Simulation summary

With r2SCAN, we obtain for an H atom (of a hydroxyl; nearest O at 0.978 and 1.81 Å; its O has Zn at 2.04 Å (which has 4 O), Zn at 2.04 Å (4 O), In at 2.26 Å (6 O)) at interstitial H (charge -1; as a hydroxyl; nearest metals Zn at 2.6 Å, In at 2.6 Å, Ga at 2.6 Å, Zn at 2.6 Å and Ga at 2.7 Å) in amorphous In-Ga-Zn-O (In:Ga:Zn = 5:1:3) (remark: such values missed their lab check, which had only other elements; a learned potential made the glass; it may ionize in a larger cell; metals trap two of the electrons, and in HSE06 such forms are almost never as stable as charge +1; includes a lasting rearrangement of the glass) a ²H quadrupole coupling constant C_Q of 0.248 MHz and an electric-field-gradient (EFG) asymmetry η of 0.03.
Calculations on substitutional In on an Si site near the amorphous SiO2/amorphous InGaZnO4 interface (interface 2, depth 0.3 Å into a-SiO2, 4 oxygen neighbors) with TASK (remark: one site in one model; one charge is only metastable; the same calculation in HSE06 missed its lab check) yield a 0/-1 trap level above the valence band edge of amorphous InGaZnO4 of -0.13 eV.
With r2SCAN+rVV10, we obtain for the reaction N-H* + ZrCp(NMe2)3 → N-Zr(C5H5)(NMe2)2* + HNMe2 (first ligand exchange) on Si(100)-(2×1), with one NH2 and one H on each dimer, and every NH2 on the same side of the row (1.18 nm² cell) an outward dipole change Δμ per cell (TS − initial surface) of 0.21 e Å, a transition-state Hirshfeld charge of the reacting hydrogen atom of 0.05 e, a transition-state Hirshfeld charge of the reacting zirconium atom of 0.92 e and a reaction-induced change in the cell's outward surface dipole, with any gaseous byproduct removed, relative to the surface before the step of 0.30 e Å.
With LC-ωPBE-D3(BJ)/SMD//B3LYP-D4, we obtain for the aqueous Si-Si bond oxidation reaction SiF3-SiH3 + H2SO5 (cluster model of silicon) (microsolvated by 3 additional waters, 1 M etchant with its components preassociated, oxidation via a stepwise route) (remark: this method missed its lab check; in ωB97M-V/SMD it lies below a neighboring minimum, so is no barrier from that side) a Gibbs energy of activation for TS1 measured from the separated reactants (Si-O formation and H transfer, 25 °C) of 59.3 kJ mol⁻¹.
Calculations on the gas-phase protolysis Co(tmeda)Cl2 + (CH3)2NNH2 → Co(CH3N(CH3)NH)(tmeda)Cl + HCl (tmeda: tetramethylethylenediamine) with ωB97X-D3(BJ) yield a bond length r(Co–Cl) (reactant 1, reacting bond) of 2.21 Å, a Co–Cl Mayer bond order in the first reactant (reacting bond) of 0.85, a Hirshfeld stockholder charge of the first reactant's cobalt atom of 0.26 e, a bond distance d(H–N) (reactant 2, reacting bond) of 1.01 Å and a MBO(H–N) for the reacting bond in the second reactant of 0.99.
With rev-vdW-DF2, we obtain for Me3Si-N(CH3)2 on the bare ZrN(100) surface (adsorbed as the whole molecule, 0.73 per square nanometre) (remark: the same calculation in r2SCAN+rVV10 missed its lab check) an adsorption energy, defined as E(adsorbate/surface) − E(surface) − E(free adsorbate) of -1.16 eV.
With DD-PBE0 on HSE06 geometries, we obtain for Y on Al's site next to Zr on Al's site in wurtzite AlN [P63mc] (charge -1, spin 1, about Cs symmetry, nucleus: Zr with 5 N at 2.10 to 2.79 Å, part of the defect and with the most spin) (remark: sensitive to the k-mesh) a net spin within the atom's Voronoi cell of 0.905 electrons.
With optB86b-vdW on r2SCAN geometries, we obtain for manganese diffusion via vacancies in tungsten [Pm-3n, cubic] (substitutional on the W site, paired with V_W) a m_Mn at the TS of 0.75 Bohr magnetons.